Calculated properties

hydroxylated (-111) face of monoclinic-phase HfO2 bearing 2.3 terminal and 2.3 bridging OH groups per square nanometer by r2SCAN ΔSCF on r2SCAN+rVV10 geometries (remark: its lab check passed, but had no case like this; its calibration, in a metal, may not carry over) → Hf 4f7/2 core-electron binding energy (CEBE) in the slab interior at ~5 Å depth, referred to vacuum and anchored to one measured line 21.33 eV